First-principles data

According to r2SCAN+D3(BJ), rhombohedral ordered In$_{0.75}$Ga$_{0.25}$Se (space group R3m, #160) (uniaxial strain ε = +1.6% along [11$\bar{2}$0]) (remark: without LO-TO splitting) has a top zone-centre optical mode of 260 cm⁻¹. According to SevenNet-0 (machine-learned potential), K2TlCl3 (space group Immm) (+0.5% biaxial strain in the (100) plane) has a lowest optical phonon frequency at Γ (imaginary shown as negative) of 32.95 cm⁻¹. At the HSE06 hybrid DFT level, trigonal CsScCdBr$_{6}$ (space group P312, #149) shows a lowest optical phonon frequency at Γ (imaginary shown as negative) of 32.77 cm⁻¹. At the r2SCAN0 level, tetragonal CdZnSn$_{2}$Sb$_{4}$ (space group I$\bar{4}$, #82) (at p = 4.5 GPa) shows a computed minimum direct band gap of 1.522 eV. According to GFN1-xTB (tight binding), Ga6P2As3Sb (space group P-4m2) (+1% biaxial strain in the (001) plane) (remark: without LO-TO splitting) has a top zone-centre optical mode of 313 cm⁻¹. At the r2SCAN meta-GGA level, orthorhombic MoIrGeSi (space group Cmmm, #65) shows a theoretical density of 11.58 g/cm^3, an average distance from each atom to its closest neighbor of 2.600 Å, an a-axis lattice constant of 6.029 Å, a b-axis length of 12.31 Å, a c-axis lattice parameter of 3.004 Å and an average Mo-site bond length (13 nearest neighbors) of 2.760 Å. According to rVV10, rhombohedral TiSn$_{2}$Se$_{6}$ (space group R$\bar{3}$, #148) has a formation energy of -0.50 eV atom⁻¹. At the DFT-LDA level, trigonal BaP$_{2}$O$_{6}$ (space group P$\bar{3}$1m, #162) (fixed RaP$_{2}$O$_{6}$ cell) shows a relative permittivity ε$_{r}$ (electronic contribution, averaged over directions) of 3.261, a polarization-averaged long-wavelength refractive index of 1.806 and a refractive index difference n$_{e}$ − n$_{o}$ of 0.026. In experiments on unstrained BaP2O6 (amorphous), the refractive index is 1.5899 (at 546.1 nm). At the PET-OMat-S (machine-learned potential) level, Li9NTe3 (space group Pm-3m) shows a mean atomic volume of 17.4 Å3/atom. According to HSE06 hybrid DFT, Hg2PtCu3 (space group P-3m1) has a lowest optical phonon frequency at Γ (imaginary shown as negative) of 57.21 cm⁻¹. According to HISS, AuCd-type MoPt has an electronic DOS in a window of about ±0.2 eV centered on the Fermi energy of 0.330 states/eV per atom and an avg. Fermi velocity v$_{F}$ of 6.883 10⁵ m/s. According to DFT-LDA, rhombohedral ordered In$_{0.75}$Ga$_{0.25}$Te (space group R3m, #160) (remark: doubtful: it includes the strain energy of another functional's geometry) has a formation energy of -0.30 eV atom⁻¹.